First-principles data

1. orthorhombic CaMg5Zn2 (space group Immm, orthorhombic): GGA-PBEsol formation energy -0.10 eV/atom
2. ScZrTi2P2 (space group I4mm), (100) surface, 7.3 Å film: r2SCAN meta-GGA work function 3.62 eV
3. SrPd3Au2 (space group P6/mmm), Ba substituting for Sr, 1 in 6: r2SCAN meta-GGA lattice constant a 5.551 Å, lattice constant c 4.454 Å, mean distance from the doped site to its 18 nearest neighbours 3.463 Å, change in volume per atom 0.759 %
4. monoclinic Ca4IrCu (space group C2/c, monoclinic): r2SCAN meta-GGA lattice constant a 9.239 Å, lattice constant b 13.49 Å, lattice constant c 6.406 Å
5. cubic Nb3Mo13 (space group Pm-3m, cubic): r2SCAN meta-GGA lattice constant a 6.349 Å
6. CuAl2-type iron digermanide: DFT-LDA density of states within about 0.4 eV of the Fermi level 0.614 states/eV per atom, spin polarisation near the Fermi level -35.17 %, largest spin moment on one atom 1.112 μB; vs experiment: ordered moment = 1 μB (for Fe, 4.2 K, approximate)
7. monoclinic rubidium tin trichloride (space group P21/m, monoclinic): HSEsol computed smallest direct gap 3.835 eV
8. Chevrel-phase Mo3Se4, Te_Se center (3-fold site), 1-in-16 replacement: CAM-B3LYP (remark: doubtful: the cell isn't fully relaxed) computed widest gap near the Fermi level 2.602 eV, computed gap between filled and empty levels 2.602 eV; vs experiment: undoped Mo3Se4 (Chevrel phase, R-3): band gap = 0 eV (a metal, no gap)
9. trigonal Ga2AlAs2Sb (space group P3m1, trigonal), Si_As center (site 1 of 4), 1-in-12 replacement: r2SCAN meta-GGA substitution energy 1.37 eV
10. rhombohedral CdHgZn3Te5 (space group R3m, rhombohedral), (11-20) slab, d_slab = 4.4 Å: r2SCAN meta-GGA ionization energy 5.56 eV
11. monoclinic PtPdZn4 (space group C2/m, monoclinic), (100) slab, d_slab = 8.1 Å: r2SCAN meta-GGA work function 3.90 eV
12. BGO (bismuth germanate), Ru_Bi center, 1-in-8 replacement: r2SCAN meta-GGA net spin moment of the cell 1 μB, largest spin moment on one atom 0.687 μB
13. CaYNi2As2 (space group P-3m1): mTASK density of states within about 0.4 eV of the Fermi level 0.408 states/eV per atom
14. A15 triniobium tin (space group Pm-3n, cubic), Na_Nb center, 1-in-24 replacement: r2SCAN meta-GGA lattice constant a 5.316 Å, mean distance from the doped site to its 14 nearest neighbours 3.152 Å, change in volume per atom 0.650 %
15. tetragonal Cs2TeI4 (space group I4/mmm, tetragonal), (101) slab, d_slab = 19.3 Å: r2SCAN meta-GGA ionization energy 5.13 eV
16. tetragonal CoCu8 (space group I4/mmm, tetragonal), (001) slab, d_slab = 7.1 Å: r2SCAN meta-GGA density of states within about 0.2 eV of the Fermi level 0.389 states/eV per atom, spin polarisation near the Fermi level -8.29 %, largest spin moment on one atom 1.957 μB
17. hexagonal Ti4AuAsN2 (space group P-6m2, hexagonal), Ge_As center, 1-in-4 replacement: optB88-vdW (remark: doubtful: it includes the strain energy of another functional's geometry) substitution energy 0.60 eV
18. tetragonal Ca2PdCu4Ge3 (space group P-4m2, tetragonal), v_Ge× center (5-fold site), 30-atom host supercell: mBEEF density of states within about 0.4 eV of the Fermi level 0.400 states/eV per atom
19. Ca3Cu2Zn2Sb4 (space group P-3m1), Ga substituting for Zn, 1 in 6: HSE06 hybrid DFT density of states within about 0.4 eV of the Fermi level 0.109 states/eV per atom
20. Rb3Bi, (110) film, about 10 Å thick, with Na for the outermost Rb: vdW-DF3-opt1 density of states within about 0.2 eV of the Fermi level 0.581 states/eV per atom
21. orthorhombic MnFePtNi9 (space group Amm2, orthorhombic): SevenNet-l3i5 (machine-learned potential) transverse speed of sound in a polycrystal 2.704 km/s, elastic Debye temperature 402.0 K
22. AuAg2Sn4 (space group C2/m): SevenNet-0 (machine-learned potential) (remark: doubtful: it relaxed to a cell whose proportions differ from the given one's by over 8%; without LO-TO splitting) highest zone-center phonon frequency 128 cm-1
23. B4PAsSb2 (space group R3m), (11-20) surface, 3.5 Å film: GGA-PBEsol surface energy 1.00 J/m2
24. hexagonal Yb5Si3 (space group P63/mcm, hexagonal), (10-11) slab, d_slab = 11.9 Å: HSE06 hybrid DFT (remark: doubtful: it includes the strain energy of another functional's geometry) surface energy 0.62 J/m2